Simulation summary

amorphous oxide of In and Ga in the atomic ratio 1:5, Ga atom (bonded to 5 O; 3.88 Å from the defect) (the lower in coupling of 2 such) at an O vacancy (charge 0; the missing O was bonded to 3 Ga; nearest metals Ga at 1.4 Å, Ga at 1.6 Å, Ga at 2.8 Å, Ga at 3.2 Å and Ga at 3.4 Å)
functional: LAK on r2SCAN geometries
remark: such values missed their lab check; a learned potential made the glass
nuclear quadrupole coupling constant C_Q of ⁷¹Ga: 6.8 MHz

amorphous oxide of Ga and Zn in the atomic ratio 2:1, Ga atom (bonded to 6 O; 3.63 Å from the defect) at an O vacancy (charge 0; the missing O was bonded to 2 Ga and 2 Zn; nearest metals Ga at 1.6 Å, Ga at 1.8 Å, Zn at 2.5 Å, Zn at 2.6 Å and Zn at 2.8 Å)
functional: HSE06 on r2SCAN geometries
remark: such values missed their lab check; a learned potential made the glass
nuclear quadrupole coupling constant C_Q of ⁷¹Ga: 14.9 MHz

Ga2O3 (amorphous), Ga atom (bonded to 5 O; to 4 O without the defect; 3.90 Å from the defect) at interstitial H (charge -1; as H on metal; nearest metals Ga at 1.6 Å, Ga at 1.8 Å, Ga at 3.3 Å, Ga at 3.3 Å and Ga at 3.4 Å)
functional: HSE06 on r2SCAN geometries
remark: such values missed their lab check; a learned potential made the glass; usually not the lowest form at this charge
nuclear quadrupole coupling constant C_Q of ⁷¹Ga: 23.2 MHz

amorphous Ga-Zn oxide (Ga:Zn = 5:1), Ga atom (bonded to 4 O; 3.01 Å from the defect) at interstitial H (charge -1; as H on metal; nearest metals Ga at 1.6 Å, Ga at 2.1 Å, Ga at 2.5 Å, Ga at 3.0 Å and Ga at 3.7 Å)
functional: LAK on r2SCAN geometries
remark: such values missed their lab check; a learned potential made the glass; usually not the lowest form at this charge; includes a lasting rearrangement of the glass
nuclear quadrupole coupling constant C_Q of ⁷¹Ga: 9.6 MHz